| Compound | Space group | Case | Theory | Magnetic moment per atom [μB/atom] |
|---|---|---|---|---|
| CuFeTa₂ | P4/mmm | fixed Hf₂FeCu cell | HSE06 | 0.55 |
| Cl₂NiO₂Sr₂ | I4/mmm | moments aligned ferromagnetically | LDA | 0.09 |
| Cl₆HgMnNa₂ | R3 | moments aligned ferromagnetically | PBEsol | 0.50 |
| Sn₄V | I4̄2m | under uniaxial strain of +2% in the [100] direction | LDA | 0.00 |